Simulation summary

Crystal & Case & Theory & Shortest bond from adsorbate H to surface Hf [Å] & Shortest bond from adsorbate Si to surface O [Å] & Shortest hydrogen bond (O-H···N, from the surface's H to the acceptor) [Å] & Largest change in Si-H bond length on adsorption [Å] & Largest change in Si-N bond length on adsorption [Å] & Largest change in C-N bond length on adsorption [Å] \\
\hline
SiH3(NiPr2) adsorbed on hydroxylated monoclinic HfO2(001), with 7.6 bridging OH per nm² & coverage 0.95 per nm², intact & r²SCAN+rVV10 & 2.00 & 1.72 & 1.70 & 0.256 & 0.051 & 0.025 \\